Simulation summary

Q: What does B2GP-PLYP-D3(BJ)//ωB97X-D3(BJ) give for the gas-phase ion-pair formation e⁻ + Rh(acac)(C4H6) → Rh(C4H6)⁺ + acac⁻ + e⁻ (acac: acetylacetonato, ligand: butadiene) (remark: not checked against measurements)?
A: The thermochemical threshold energy at 0 K is 7.90 eV.

Q: What does rev-vdW-DF2//r2SCAN+rVV10 give for the reaction O-H* + Ru(acac)3 → O-Ru(acac)2* + Hacac (Ru(acac)3 = tris(acetylacetonato)ruthenium) at a full inhibitor layer of (dimethylamino)trimethylsilane (bound by SiMe3(NMe2) + H* → SiC3H9* + C2H7N; 0.7 per nm²) on methylated amorphous SiO2 (a model of SiOCH), with 2.8 Si-CH3 and 1.4 OH per nm² (1.45 nm² cell) (remark: not checked against measurements; an unconfirmed saddle; one patch of a glass that a learned potential made; the slab may have a lower form)?
A: The transition-state energy (relative to the separated reactants) is 0.83 eV.

Task: estimate the PBE0-D3(BJ)//ωB97X-D3(BJ) result for an intermediate in the gas-phase exchange of ligands between ScCl3 and Al(CH3)3 to give Sc(CH3)Cl2 and Al(CH3)2Cl (singlet spin state, old bonds retained alongside the new) (remark: not checked against measurements).
Answer: enthalpy at 298 K relative to the separated reactants -146.6 kJ/mol

Q: What does HSE06 give for a substitutional As impurity at the Zr site (As_Zr) in ZrSiO4 [I41/amd, no. 141] (remark: the host's gap may be too narrow; this method missed its lab check)?
A: The transition level above valence band (+1/-1) is 1.84 eV and the transition level below conduction band (+1/-1) is 4.60 eV.